Calculated properties

- InGaSSe (space group P-6m2), -3% uniaxial strain along [0001]: DFT (LDA) energy relative to the unstrained cell 3.346 meV/atom, uniaxial stress, positive in tension -1.421 GPa
- Al3 Ga1 O6 (space group No. 8), (010)-plane biaxial strain: -4.5%: PET-MAD-S 1.6 (machine-learned potential) energy relative to the unstrained cell 54.87 meV/atom, mean in-plane stress, positive in tension -20.94 GPa